First-principles data

GGA-PBEsol run on Rh3Y2Mg (P-3m1) finished: formation energy = -0.70 eV per atom
r²SCAN run on Zn2Pt2Ti (C2/m) finished: unit-cell parameter a = 8.415 angstrom, unit cell dimension b = 3.886 angstrom, c-axis lattice parameter = 6.115 angstrom, crystallographic density Dx = 12.90 g/cm³, average nearest-neighbor distance = 2.615 angstrom, cell angle beta (conventional cell) = 132.9 deg
r2SCAN+rVV10 run on SrLiAs (Pnma), (010) surface, 4.5 Å film finished: electron affinity (EA) = 2.32 eV
GGA-PBEsol run on CaRhSiN (P4/nmm), (100) surface, 5.8 Å film finished: surface energy γ = 1.56 J/m²
r2SCAN+rVV10 run on Mg2YNi (Cmcm), (001) surface, 12.3 Å film (remark: doubtful: it includes the strain energy of another functional's geometry) finished: surface energy γ = 1.14 J/m²
GGA-PBEsol run on In2PdZr (Cmcm), (001) surface, 3.5 Å film finished: density of states within about 0.2 eV of the Fermi energy = 1.666 states/eV per atom
HISS run on YAu2Ga2 (P4/nmm), (100) surface, 10.6 Å film finished: density of states within about 0.2 eV of the Fermi energy = 0.393 states/eV per atom
rev-vdW-DF2 run on AlZnPtRu (F-43m) finished: density of states within about 0.4 eV of the Fermi energy = 0.334 states/eV per atom